Simulation summary

Task: estimate the r²SCAN+rVV10 on rescaled rev-vdW-DF2 geometries result for outward diffusion of H at the Mo(110) surface (the most weakly bound atom of an adsorbed layer of 14.3 H atoms/nm² (8 per cell), with the others left on the surface, from its most stable site 2.15 to 4.3 Å deep to that up to 2.15 Å deep) (remark: not checked against measurements).
Answer: overall ΔE‡ (no ZPE correction) 0.31 eV

Task: estimate the HSE06-D3(BJ)//r²SCAN+rVV10 result for the etch step (*Si)2(*SiF)Si• + CF3I(g) → (*Si)2(*SiF)SiI + CF3(g) (the dangling bond taking I from CF3I) on (2×1) Si(100) with one fluorine atom chemisorbed on each atom of the surface dimers (computational cell spanning 1.18 nm² in the surface plane) (remark: this method missed its lab check on barriers; no saddle was found; semilocal DFT tends to lower or remove radicals' barriers).
Answer: overall activation barrier including desorption (largest uphill energy difference from any state to a later one) 0.10 eV